Computed values

Task: estimate the r2SCAN result for titanium copper antimonide (Ti₅CuSb₃) [P6₃/mcm].
Answer: states at the Fermi level per eV per atom of its element (Ti 3d) 0.80, states at the Fermi level per eV per atom of its element (Cu 3d) 0.15, states at the Fermi level per eV per atom of its element (Sb 5s) 0.005 and states at the Fermi level per eV per atom of its element (Sb 5p) 0.057